When cubic Ga4Ni4Ru3FeMn4 in P-43m, No. 215 is calculated with HSE06 (remark: doubtful), the energy relative to the composition-weighted average of MnRuNiGa and MnFeNiGa in their F-43m forms is -24.28 meV per atom.
When cubic Ga4Ni4RuFe3Mn4 in P-43m, No. 215 is calculated with HSE06 (remark: doubtful), the energy relative to the composition-weighted average of MnRuNiGa and MnFeNiGa in their F-43m forms is -79.88 meV per atom.